[r2SCAN meta-GGA] Hf2O(AsO4)2 (No. 12): shear modulus of elasticity = 45.3 GPa, Young's modulus E = 115 GPa, negative ratio of transverse to axial strain = 0.27, theoretical density = 5.93 g/cm^3, hydrostatic bulk modulus = 65.2 GPa, universal anisotropic index = 2.6